First-principles data

- gas-phase reaction PMe2(SiMe3) → PMe2 + SiMe3: PBE0-D3(BJ) P-Si distance to the leaving ligand in the reactant 2.259 Å, total Wiberg-Mayer bond order to the leaving ligand 0.93, relaxed force constant of the bond that breaks 184 N/m, Bader charge on the leaving ligand in the reactant 0.59 e, electronic dissociation energy to unrelaxed fragments 300 kJ/mol